DFT (r2SCAN) run on intermetallic Nb3WMo2, (010)-oriented film, about 8 Å thick ({100} on the underlying tetragonal axes), with Re for the outermost Mo finished: density of states within about 0.2 eV of the Fermi level = 0.973 states/eV per atom
DFT (LDA) run on intermetallic MgY2Ga2(100) in P4/mbm, 7.3 Å film (remark: doubtful) finished: density of states within about 0.2 eV of the Fermi level = 1.070 states/eV per atom
WC run on Ba2CuO4 in I4/mmm, (001) surface, 19.1 Å film finished: density of states within about 0.2 eV of the Fermi level = 0.718 states/eV per atom
hybrid DFT (HSE06) run on intermetallic NbAuAl(11-20) in P-6m2, 13.1 Å film finished: density of states within about 0.2 eV of the Fermi level = 0.340 states/eV per atom
HSE03 run on intermetallic Ru3Pt2Ni(010) in Cm, 5.4 Å film finished: density of states within about 0.2 eV of the Fermi level = 0.719 states/eV per atom, spin polarisation near the Fermi level = 9.37 %, largest spin moment on one atom = 1.845 μB
hybrid DFT (HSE06) run on intermetallic SrMgPd2Ga(100) in I-4m2, 8.4 Å film (remark: doubtful) finished: density of states within about 0.2 eV of the Fermi level = 0.438 states/eV per atom
DFT (PBEsol) run on intermetallic FeCo3Ni2(11-20) in P3m1, 3.7 Å film finished: density of states within about 0.2 eV of the Fermi level = 1.403 states/eV per atom, spin polarisation near the Fermi level = -71.97 %, largest spin moment on one atom = 2.901 μB
optB88-vdW run on intermetallic Ag3In(100) in I4/mmm, 6.2 Å film finished: density of states within about 0.2 eV of the Fermi level = 0.297 states/eV per atom
hybrid DFT (HSE06) run on Mg2Y3Au2AgIn in Amm2 finished: density of states within about 0.2 eV of the Fermi level = 0.554 states/eV per atom
hybrid DFT (HSE06) run on Au3Cu2 in Immm, (001) surface, 22.5 Å film finished: density of states within about 0.2 eV of the Fermi level = 0.237 states/eV per atom
r2SCAN+SOC run on LiPdH (lithium palladium hydride) in P4/mmm finished: density of states within about 0.2 eV of the Fermi level = 0.137 states/eV per atom
DFT (PBEsol) run on intermetallic YPdNiIn(110) in F-43m, 7.0 Å film finished: density of states within about 0.2 eV of the Fermi level = 0.675 states/eV per atom
optB86b-vdW run on intermetallic VCr(111) in Fd-3m, 16.6 Å film finished: density of states within about 0.2 eV of the Fermi level = 0.906 states/eV per atom
BLYP run on Pd8AuIn2 in Immm, (010) surface, 10.6 Å film finished: density of states within about 0.2 eV of the Fermi level = 0.686 states/eV per atom
DFT (PBEsol) run on Ca3CrN3 (calcium chromium nitride) in Cmcm, (001)-oriented surface, 12.5 Å film finished: density of states within about 0.2 eV of the Fermi level = 0.305 states/eV per atom, spin polarisation near the Fermi level = 34.41 %, largest spin moment on one atom = 0.516 μB
DFT (PBEsol) run on intermetallic Rh2CoAl(11-20) in P3m1, 5.4 Å film finished: density of states within about 0.2 eV of the Fermi level = 1.250 states/eV per atom, spin polarisation near the Fermi level = -12.20 %, largest spin moment on one atom = 1.515 μB
OFR2 run on intermetallic Au2SnBi2 in P21/m (remark: doubtful) finished: density of states within about 0.2 eV of the Fermi level = 0.369 states/eV per atom
DFT (r2SCAN) run on intermetallic IrAl3(100) in P42/mnm, 9.8 Å film finished: density of states within about 0.2 eV of the Fermi level = 0.390 states/eV per atom
hybrid DFT (HSE06) run on Ba2AuN2 (barium gold nitride) in C2/c finished: density of states within about 0.2 eV of the Fermi level = 0.374 states/eV per atom
DFT (PBEsol) run on Nb2Si (niobium silicide) in I4/mcm, (100)-oriented surface, 12.3 Å film finished: density of states within about 0.2 eV of the Fermi level = 0.893 states/eV per atom
r2SCAN+D3(BJ) run on Sc6PAs5(010) in C2/m, 11.4 Å film finished: density of states within about 0.2 eV of the Fermi level = 0.211 states/eV per atom
DFT (r2SCAN) run on Rh, (0001)-oriented film, about 13 Å thick, with Pd for the outermost Rh finished: density of states within about 0.2 eV of the Fermi level = 1.674 states/eV per atom
r2SCAN+D4 run on pyrite LiO2(001), 7.2 Å film finished: density of states within about 0.2 eV of the Fermi level = 0.926 states/eV per atom
DFT (PBEsol) run on intermetallic TaPt(110) in Cmcm, 8.1 Å film finished: density of states within about 0.2 eV of the Fermi level = 0.868 states/eV per atom
HSE12s run on intermetallic CaCu4Zn2(101) in I4/mmm, 11.7 Å film (remark: doubtful) finished: density of states within about 0.2 eV of the Fermi level = 0.254 states/eV per atom
DFT (PBEsol) run on Mg2Pd3Sn2 in R3m, (11-20) surface, 9.0 Å film finished: density of states within about 0.2 eV of the Fermi level = 0.423 states/eV per atom
DFT (PBEsol) run on Rh5Zn4Si (rhodium zinc silicide) in P4/mmm, (101)-oriented surface, 5.8 Å film finished: density of states within about 0.2 eV of the Fermi level = 0.844 states/eV per atom
DFT (PBEsol) run on V5MoMn4 in P4/mmm, (101) surface, 5.6 Å film finished: density of states within about 0.2 eV of the Fermi level = 1.016 states/eV per atom
DFT (r2SCAN) run on intermetallic Ta2Nb2Mn(001) in I4/mmm, 8.1 Å film finished: density of states within about 0.2 eV of the Fermi level = 1.282 states/eV per atom
r2SCAN+SOC run on Pt4AuCu in P4/mmm, (110) surface, 5.9 Å film finished: density of states within about 0.2 eV of the Fermi level = 1.145 states/eV per atom
r2SCAN+SOC run on intermetallic Nb3Ru4Al in P4/mmm finished: density of states within about 0.2 eV of the Fermi level = 0.660 states/eV per atom
DFT (r2SCAN) run on intermetallic Co2PdNi2(110) in I4/mmm, 5.4 Å film finished: density of states within about 0.2 eV of the Fermi level = 1.069 states/eV per atom, spin polarisation near the Fermi level = -74.59 %, largest spin moment on one atom = 2.219 μB